When Rb3Ba2NpSe6 in C2/m is calculated with r²SCAN+rVV10, the electron effective mass along b is 3.5 mₑ, the conduction-band effective mass at 18° from the a axis is 9.7 mₑ and the electron mass 18° off the ab-plane normal is 18 mₑ. We ran r²SCAN+rVV10 on NiCrTe4 in P2/m and found that its magnetization M is 0.0 μ_B/atom. When C14H15NO3 in P21 is calculated with r²SCAN+rVV10, the bulk modulus K is 12 GPa. When Ru2PdGa3 in P4/mmm is calculated with r2SCAN, the imaginary part of the interband dielectric function at 0.5 eV is 43, the imaginary part of the interband dielectric function at 0.75 eV is 30, the imaginary part of the interband dielectric function at 1 eV is 18, the imaginary part of the interband dielectric function at 1.25 eV is 15, the imaginary part of the interband dielectric function at 1.5 eV is 9.2 and the imaginary part of the interband dielectric function at 2 eV is 12.